Computed values

Formula  Space group  Case  Functional  Energy gap Eg from HSE06 with a mixing parameter of 10% [eV]
tetragonal MnGeAs2 (manganese germanium diarsenide)  I-42d  share: 10  HSE06 with 10% exact exchange  1.10